rev-vdW-DF2 run on atomic H on the Mo/Si-terminated tetragonal MoSi2(110) surface, the most weakly bound atom of an adsorbed layer of 9.3 H atoms/nm² (5 per cell), with the others left on the surface, most stable site (remark: metastable, as a structure with two adatoms bonded lies lower) finished: lowest of the three H normal-mode frequencies in a rigid host = 563 1/cm, second lowest of the three H normal-mode frequencies in a rigid host = 843 1/cm, highest of three vibrational eigenfrequencies with only the H atom free to move = 1499 1/cm